First-principles data

Y/V co-substituted Pca2₁ ZrO2 (Y on 3.12% of cation sites, V on 3.12% of cation sites), stress-free, one quasi-random Zr30YVO64 cell by DFT-HSE06 => mean static k value at fixed strain 27.1, static k value along the long a-axis at fixed strain 21.8, clamped static relative permittivity along b 29.8, clamped static relative permittivity along the polar axis c 29.6
hexagonal NbSi2 by DFT-PBEsol (remark: not checked against measurements) => (ħω_p,a)² 9.15 eV², squared Drude plasma frequency (ħω_p)² along c 15.7 eV²
reduced-density amorphous InGaZnO4 (ρ = 5.53 g cm⁻³), O atom (bonded to 2 In and 1 Ga; 3.82 Å from the defect) at an O vacancy holding two H (charge +2; as one H on metal and a hydroxyl; the missing O was bonded to 3 In and 1 Ga; nearest metals Ga at 1.9 Å, In at 2.3 Å, In at 2.4 Å, In at 2.6 Å and In at 3.5 Å) by HSE06 on r2SCAN geometries (remark: such values missed their lab check; a learned potential made the glass; includes a lasting rearrangement of the glass) => C_Q(¹⁷O) 6.32 MHz
bare Cu(111) surface, reaction SiH2Cl2 → SiH2Cl* + Cl* (dissociative adsorption), 0.88 nm² cell by transition-state theory on r2SCAN+rVV10 (remark: this method missed its lab check on barriers) => log₁₀ of the rate of crossing the barrier from the gas, per free site, in s⁻¹, at p = 1 Torr and T = 300 °C 4.4, log₁₀ of the rate of crossing the barrier from the gas, per free site, in s⁻¹, at p = 1 Torr and T = 400 °C 4.0, log₁₀ of the first-order rate constant for reaction from the adsorbed state, in s⁻¹, at 100 °C 6.7, log₁₀ of the first-order rate constant for reaction from the adsorbed state, in s⁻¹, at 200 °C 8.0, log₁₀ of the first-order rate constant for reaction from the adsorbed state, in s⁻¹, at 300 °C 8.8, log₁₀ of the first-order rate constant for reaction from the adsorbed state, in s⁻¹, at 400 °C 9.4
Si(100) 2×1 with both atoms of every dimer bearing one H, etch step H2O2(g) → H2O (near the surface, with no covalent bond to it) + O (on its neighbour Ge and a further Si), with the surface's Ge-Si parted (the first reaction of H2O2 near the Si-Ge back bond of (*Ge)(*Si)(*SiH)SiH; Ge in place of one of the site's Si neighbours), 1.18 nm² cell by transition-state theory on r2SCAN+rVV10 (remark: this method missed its lab check on barriers; another bond may react more easily) => log10 of the rate per vacant site in s⁻¹ for barrier crossing from the gas phase, 1 Torr and 25 °C -5.5, log10 of the rate per vacant site in s⁻¹ for barrier crossing from the gas phase, 1 Torr and 250 °C -2.2, log10 of the rate per vacant site in s⁻¹ for barrier crossing from the gas phase, 1 Torr and 600 °C -0.2, log10 of the first-order rate constant in s⁻¹ for reaction of the adsorbed reactant at 25 °C 0.3, log10 of the first-order rate constant in s⁻¹ for reaction of the adsorbed reactant at 250 °C 5.2, log10 of the first-order rate constant in s⁻¹ for reaction of the adsorbed reactant at 600 °C 7.9
gas-phase reaction Mo(NH2)4 → Mo(NH2)3 + NH2 by r2SCAN-D4//PBE0-D3(BJ) (remark: not checked against measurements) => bond dissociation enthalpy (BDE) at 298 K 278.6 kJ/mol
(100) HfF4 surface, reaction Hf(HCOO)* + F* + HCOOH(g) → Hf(HCOO)2* + HF(g) at a top Hf atom (originally bonded to 6 F), 1.52 nm² cell by rev-vdW-DF2//r2SCAN+rVV10 (remark: not checked against measurements) => reaction energy ΔE for taking up the ligand -0.14 eV
amorphous In-Ga-Zn-O (In:Ga:Zn = 1:3:6), H atom (neighbours Zn at 1.81 Å (which has 4 O); nearest O at 2.33 and 2.39 Å) with the most spin in its sphere at interstitial H (charge 0; as H on metal; nearest metals Zn at 1.8 Å, Zn at 2.4 Å, Ga at 2.7 Å, Ga at 2.8 Å and In at 3.3 Å) by DFT-r2SCAN (remark: a learned potential made the glass; the structure isn't a minimum in HSE06; this form is never the stable one in HSE06) => isotropic ¹H HFCC 1040 MHz, ¹H hyperfine coupling tensor principal component (smallest in magnitude) 1038 MHz, ¹H hyperfine coupling tensor principal component (intermediate in magnitude) 1040 MHz, strongest principal hyperfine coupling to the hydrogen-1 nucleus 1042 MHz
gaseous Cu(OH)(dmap), name: (1-dimethylamino-2-propoxo)(hydroxo)copper by B2GP-PLYP-D3(BJ)//ωB97X-D3(BJ) (remark: not checked against measurements; a ground state's spin is unsure; the ion is at best metastable) => adiabatic ionization energy (AIE) 8.42 eV
pristine Ru(0001), tricarbonyl(trimethylenemethane)ruthenium adsorbed on a full inhibitor layer of N,N-dimethylaniline (bound by PhNMe2 → C8H10N* + ½ H2; 1.9 per nm²), 1.57 nm² cell by rev-vdW-DF2//r2SCAN+rVV10 (remark: not checked against measurements) => ΔE_ads for the molecularly adsorbed state (negative = stable) -0.47 eV
non-crystalline SiO2 with 4.1 surface OH groups per square nanometer, reaction C6H4N3* + H* → benzotriazole at a full inhibitor layer of benzotriazole (bound by benzotriazole + OH* → C6H4N3* + H2O; 2.1 per nm²), 1.45 nm² cell by ωB97M-V//r2SCAN+rVV10 (remark: r2SCAN+rVV10 missed its lab check on layers' densities and losses; one patch of a glass that a learned potential made; the slab has a lower form) => energy change of reaction, with the products still adsorbed 1.64 eV, reaction energy after desorption of the gaseous product 2.63 eV, reaction energy for desorption of the gaseous product 0.99 eV
monoclinic Ga2O3, point defect Ag_Ga, on the Ga site with 6 O neighbours at a mean 2.00 Å, net spin 2 μB at charge 0 and 1 μB at charge -1 by HISS (remark: such barriers missed their lab check, and real ones can be far lower) => Eb (Marcus), electron capture, q = 0 0.60 eV